First-principles data

adsorbed AlBr on the Al-terminated γ-TiAl(110) surface
functional: rev-vdW-DF2
remark: this method missed its lab check on binding energies
G_ads (harmonic), 10 Pa, 200 °C: -1.17 eV
G_ads (harmonic), 10 Pa, 300 °C: -0.93 eV
G_ads (harmonic), 10 Pa, 400 °C: -0.70 eV

surface-bound cyclo-C(CH2)CHCHCHCH on Si-terminated, (210)-oriented HfSi (unit cell with b < c < a)
functional: r²SCAN+rVV10//rev-vdW-DF2
remark: the same calculation in rev-vdW-DF2 missed its lab check on binding energies
G_ads (harmonic), 10 Pa, 200 °C: -1.19 eV
G_ads (harmonic), 10 Pa, 300 °C: -0.90 eV
G_ads (harmonic), 10 Pa, 400 °C: -0.61 eV

AlF on the Al/Co-terminated (110) surface of CoAl
functional: optB88-vdW//rev-vdW-DF2
remark: the same calculation in rev-vdW-DF2 missed its lab check on binding energies
G_ads (harmonic), 10 Pa, 200 °C: -1.58 eV
G_ads (harmonic), 10 Pa, 300 °C: -1.35 eV
G_ads (harmonic), 10 Pa, 400 °C: -1.12 eV

CF3CHO* on Ru(0001)
functional: rev-vdW-DF2
remark: this method missed its lab check on binding energies
G_ads (harmonic), 10 Pa, 200 °C: -0.18 eV
G_ads (harmonic), 10 Pa, 300 °C: 0.10 eV
G_ads (harmonic), 10 Pa, 400 °C: 0.38 eV

Mo((CH3)3CN)2(N(CH3)2)2 adsorbed on Mo(111)
functional: optB88-vdW//rev-vdW-DF2
remark: the same calculation in rev-vdW-DF2 missed its lab check on binding energies; some starts fell apart, so it may be short-lived
G_ads (harmonic), 10 Pa, 200 °C: -2.78 eV
G_ads (harmonic), 10 Pa, 300 °C: -2.36 eV
G_ads (harmonic), 10 Pa, 400 °C: -1.95 eV

Al(EtCp) adsorbed on Al/Ir-terminated IrAl(110)
functional: rev-vdW-DF2
remark: this method missed its lab check on binding energies
G_ads (harmonic), 10 Pa, 200 °C: -2.14 eV
G_ads (harmonic), 10 Pa, 300 °C: -1.86 eV
G_ads (harmonic), 10 Pa, 400 °C: -1.58 eV

CH3CCC(CH3)O on the Al/Rh-terminated (110) surface of RhAl
functional: optB88-vdW//rev-vdW-DF2
remark: the same calculation in rev-vdW-DF2 missed its lab check on binding energies
G_ads (harmonic), 10 Pa, 200 °C: -1.24 eV
G_ads (harmonic), 10 Pa, 300 °C: -0.93 eV
G_ads (harmonic), 10 Pa, 400 °C: -0.62 eV

SiH3CH2CHCH2 on the Ni/Si-terminated (111) surface of NiSi
functional: r²SCAN+rVV10//rev-vdW-DF2
remark: the same calculation in rev-vdW-DF2 missed its lab check on binding energies; some starts fell apart, so it may be short-lived
G_ads (harmonic), 10 Pa, 200 °C: -0.54 eV
G_ads (harmonic), 10 Pa, 300 °C: -0.25 eV
G_ads (harmonic), 10 Pa, 400 °C: 0.04 eV

Al(CH3)Cl2/Al3Ti(110) (Al-terminated)
functional: RPBE//rev-vdW-DF2
remark: the same calculation in rev-vdW-DF2 missed its lab check on binding energies
G_ads (harmonic), 10 Pa, 200 °C: 0.36 eV
G_ads (harmonic), 10 Pa, 300 °C: 0.62 eV
G_ads (harmonic), 10 Pa, 400 °C: 0.87 eV

SiI4 adsorbed on Si-terminated C49-TiSi2(021) (axes a < c < b)
functional: r²SCAN+rVV10//rev-vdW-DF2
remark: the same calculation in rev-vdW-DF2 missed its lab check on binding energies; some starts fell apart, so it may be short-lived
G_ads (harmonic), 10 Pa, 200 °C: 0.72 eV
G_ads (harmonic), 10 Pa, 300 °C: 0.99 eV
G_ads (harmonic), 10 Pa, 400 °C: 1.24 eV

N2H4 adsorbed on Mo/N-terminated β-Mo2N(001)
functional: optB88-vdW//rev-vdW-DF2
remark: the same calculation in rev-vdW-DF2 missed its lab check on binding energies
G_ads (harmonic), 10 Pa, 200 °C: -0.48 eV
G_ads (harmonic), 10 Pa, 300 °C: -0.21 eV
G_ads (harmonic), 10 Pa, 400 °C: 0.05 eV

Zn(C2H5)(hfac)/Ir(111), hfac: hexafluoroacetylacetonate
functional: r²SCAN+rVV10//rev-vdW-DF2
remark: the same calculation in rev-vdW-DF2 missed its lab check on binding energies; some starts fell apart, so it may be short-lived
G_ads (harmonic), 10 Pa, 200 °C: -1.87 eV
G_ads (harmonic), 10 Pa, 300 °C: -1.53 eV
G_ads (harmonic), 10 Pa, 400 °C: -1.19 eV

SiCl3OH* on Si-terminated t-MoSi2(112)
functional: r²SCAN+rVV10//rev-vdW-DF2
remark: the same calculation in rev-vdW-DF2 missed its lab check on binding energies
G_ads (harmonic), 10 Pa, 200 °C: 0.69 eV
G_ads (harmonic), 10 Pa, 300 °C: 0.95 eV
G_ads (harmonic), 10 Pa, 400 °C: 1.20 eV

NHNH adsorbed on Hf/N-terminated HfN(100)
functional: optB88-vdW//rev-vdW-DF2
remark: the same calculation in rev-vdW-DF2 missed its lab check on binding energies; the program warned about an electronic state
G_ads (harmonic), 10 Pa, 200 °C: -1.96 eV
G_ads (harmonic), 10 Pa, 300 °C: -1.71 eV
G_ads (harmonic), 10 Pa, 400 °C: -1.46 eV

TaBr4/TaSi2(10-12) (Si-terminated)
functional: rev-vdW-DF2
remark: this method missed its lab check on binding energies
G_ads (harmonic), 10 Pa, 200 °C: -1.64 eV
G_ads (harmonic), 10 Pa, 300 °C: -1.35 eV
G_ads (harmonic), 10 Pa, 400 °C: -1.06 eV

CO on the Al/Sc-terminated (111) surface of Al3Sc
functional: optB88-vdW//rev-vdW-DF2
remark: the same calculation in rev-vdW-DF2 missed its lab check on binding energies; some starts fell apart, so it may be short-lived
G_ads (harmonic), 10 Pa, 200 °C: -0.07 eV
G_ads (harmonic), 10 Pa, 300 °C: 0.15 eV
G_ads (harmonic), 10 Pa, 400 °C: 0.37 eV